Calculated properties

- a-InGaZnO$_{4}$ (low density, 5.24 g/cc), O atom (bonded to 2 In, 1 Ga and 1 Zn at 1.83 to 2.36 Å), undefected host, quenched structure no. 3: r2SCAN meta-GGA (remark: such values missed their lab check; a learned potential made the glass) quadrupole coupling C_Q of ¹⁷O -2.52 MHz, field-gradient asymmetry η 0.56